Task: estimate the r2SCAN on r2SCAN+rVV10 geometries result for a surface Hf atom (bonded to 6 O, and to Cl of the adsorbate; 1.9 Å below the adsorbate-free surface's top heavy atom; one of 3 alike) beside reacted GeCl4 (split into Cl3Ge (on Hf and O) and Cl (on Hf)) on hydroxylated monoclinic HfO2(-111), with 2.3 terminal OH and 2.3 bridging OH per nm² (coverage 0.76 per nm²) (remark: other products may be lower).
Answer: Bader charge of Hf (ground state) 2.60 e and Bader charge of Hf (with the core hole, counting its charge) 2.73 e